{"formula": "(10-10)-oriented Au2In6Sn surface", "sg": "P-3m1", "case": "film thickness 16.1 Å", "xc": "PBEsol", "theoretical energy band gap [eV]": 0.00}
{"formula": "Zr3TiO8", "sg": "I-42m", "case": "neutral Zr vacancy (8-fold site), 24-atom cell", "xc": "PBE0", "theoretical largest gap near EF [eV]": 2.234, "theoretical electronic gap between occupied and empty levels [eV]": 1.327, "net μ_spin per cell [μB]": 4, "maximum local spin moment [μB]": 0.688}
{"formula": "(1 1 0)-oriented YbAu2 surface", "sg": "I4/mmm", "case": "film thickness 10.3 Å", "xc": "r²SCAN", "remark": "doubtful", "electronic DOS in a window of about ±0.2 eV centered on the Fermi energy [states/eV per atom]": 4.115}
{"formula": "L10 CoNi", "sg": "P4/mmm", "case": "(110) surface, 3.4 Å film", "xc": "PBEsol", "electronic DOS in a window of about ±0.2 eV centered on the Fermi energy [states/eV per atom]": 1.325, "spin polarisation near the Fermi level [%]": -77.54, "maximum local spin moment [μB]": 1.920}
{"formula": "wolframite-type ScNbO4", "sg": "P2/c", "xc": "r2SCAN+D3(BJ)-ATM", "atomic volume [Å³ per atom]": 11.6}
{"formula": "(0 0 1)-oriented NbMo2 surface", "sg": "I4/mmm", "case": "film thickness 9.5 Å", "xc": "HSE06", "electronic DOS in a window of about ±0.2 eV centered on the Fermi energy [states/eV per atom]": 1.227}
{"formula": "MgFe2P2O8", "sg": "P1", "case": "V_O^{0} center (site 7 of 8), 26 atoms per supercell", "xc": "PBEsol", "greatest distance moved by any host atom [Å]": 0.188}
{"formula": "CaCuZnAl", "sg": "R3m", "case": "(11-20) surface, 8.5 Å film", "xc": "HSE06", "remark": "doubtful: it includes the strain energy of another functional's geometry", "surface energy [J/m²]": 1.05}
{"formula": "InAl3N2As2", "sg": "P3m1", "xc": "vdW-DF3-opt2", "remark": "doubtful: it includes the strain energy of another functional's geometry", "E_form [eV atom⁻¹]": -0.39}
{"formula": "LaYSc2Cu4O8", "sg": "C2/m", "xc": "MACE-MPA-0 (machine-learned potential)", "atomic volume [Å³ per atom]": 15.2}
{"formula": "HfCl2Br2", "sg": "P2/c", "case": "S substituting for Br, 1 in 12", "xc": "PBEsol", "net μ_spin per cell [μB]": 1, "maximum local spin moment [μB]": 0.836}
{"formula": "VW2Ge3Si3", "sg": "I4mm", "case": "In_Ge center (next to 1 Ge, 4 Si, 1 V and 4 W), 1 of 12 replaced", "xc": "HSE06", "substitutional energy [eV]": 1.65}
{"formula": "(10-11)-oriented Cu3Al2 surface", "sg": "R-3m", "case": "film thickness 9.3 Å", "xc": "AM05", "surface energy [J/m²]": 1.64}
{"formula": "PtPdS4", "sg": "P21/c", "case": "neutral Pt-on-Pd antisite, 24-atom cell, from the pure elements", "xc": "LDA", "remark": "doubtful: it includes the strain energy of another functional's geometry", "E_f [eV]": 0.06}
{"formula": "BaScB2O6", "sg": "R-3", "case": "neutral Sc interstitial, 30-atom cell", "xc": "PBEsol", "greatest distance moved by any host atom [Å]": 0.949}
{"formula": "W2N3", "sg": "Cm", "case": "W_i^{0} center, in the tungsten-rich limit, using a cell of 30 atoms", "xc": "PBEsol", "E_f [eV]": 1.63}
{"formula": "perovskite KNiF3", "sg": "Pm-3m", "case": "V_K^{0} center, 40-atom supercell, referenced to the pure elements", "xc": "TPSS", "remark": "doubtful: it includes the strain energy of another functional's geometry", "E_f [eV]": 4.47}
{"formula": "stibnite (Sb2S3)", "case": "Se_Sb center (5-fold site), 1 of 16 replaced", "xc": "r2SCAN+rVV10", "substitutional energy [eV]": 2.23}
{"formula": "ordered NbSe1.5Te0.5", "sg": "P-6m2", "case": "Cl_Te center, 1 of 6 replaced", "xc": "HSE06+D3(BJ)", "electronic DOS in a window of about ±0.4 eV centered on the Fermi energy [states/eV per atom]": 0.628}
{"formula": "(0 0 1)-oriented Pd2Au4In3 surface", "sg": "C2/c", "case": "film thickness 10.2 Å", "xc": "HSE06", "WF [eV]": 4.59}
{"formula": "Ti3Pd5", "sg": "P4/mmm", "xc": "SOGGA11", "electronic DOS in a window of about ±0.4 eV centered on the Fermi energy [states/eV per atom]": 0.774}
{"formula": "Ba3Lu2O6", "sg": "I4/mmm", "xc": "r2SCAN+rVV10", "electron band mass [m0]": 1.13}
{"formula": "Ta3Cr", "sg": "Fm-3m", "xc": "r²SCAN", "atomic volume [Å³ per atom]": 16.4}
{"formula": "LaCu2GaGe", "sg": "P4/nmm", "xc": "r2SCAN+SOC", "electronic DOS in a window of about ±0.2 eV centered on the Fermi energy [states/eV per atom]": 0.399}
{"formula": "hexagonal perovskite Ba5Nb4O15", "xc": "SevenNet-l3i5 (machine-learned potential)", "E_form [eV atom⁻¹]": -2.85}
{"formula": "Hf2S", "sg": "P-3m1", "xc": "PBEsol", "atomic volume [Å³ per atom]": 18.8}
{"formula": "Ni2Cu2Al3", "sg": "I4mm", "xc": "PBEsol", "atomic volume [Å³ per atom]": 12.0}
{"formula": "Sc9Bi3C2N", "sg": "P-3m1", "xc": "PET-OMat-S (machine-learned potential)", "polycrystalline transverse sound velocity [km/s]": 2.988, "elastic Debye temperature θD [K]": 370.8}
{"formula": "Fe5Ge3", "sg": "Im-3m", "xc": "r²SCAN", "remark": "doubtful", "E_form [eV atom⁻¹]": 0.16}
{"formula": "Zr2TiVS8", "sg": "P-3m1", "xc": "rVV10", "maximum local spin moment [μB]": 1.120}
{"formula": "YIrZn", "sg": "P31m", "case": "Cd_Zn center, 1 of 9 replaced", "xc": "r²SCAN", "substitutional energy [eV]": 0.43}
{"formula": "(11-20)-oriented FeCo2Ni2 surface", "sg": "R3m", "case": "film thickness 4.9 Å", "xc": "r²SCAN", "WF [eV]": 4.34}